DFT results

We ran HSE on a V_Si-N_C pair in 3C-CSi [F-43m, #216] (most favourable atomic arrangement for each defect charge) (remark: the spin is unsure; not checked against measurements) and found that its lowest principal value of the force dipole tensor at defect charge q = 0 (positive when it dilates the crystal) is -2.8 eV, its intermediate eigenvalue of the elastic dipole tensor in charge state 0 (positive for lattice expansion) is -0.8 eV and its highest principal component of the elastic dipole tensor, P_max (charge state 0, positive for expansion of the host) is 7.2 eV.

We ran r²SCAN on Mg on Hf's site next to Sn on Hf's site in monoclinic HfO2 [P21/c] (in its lowest form at each charge) (remark: not checked against measurements) and found that its minimum eigenvalue of the elastic dipole tensor P(q = -2), electron chemical potential at the VBM (positive for a defect that expands the host) is -4.4 eV, its middle eigenvalue of the elastic dipole tensor, charge state -2, E_F at the valence band maximum (positive for lattice expansion) is 2.0 eV and its largest eigenvalue of the defect force-dipole tensor at charge -2, with the Fermi level at the valence band edge (positive when the defect expands the lattice) is 9.2 eV.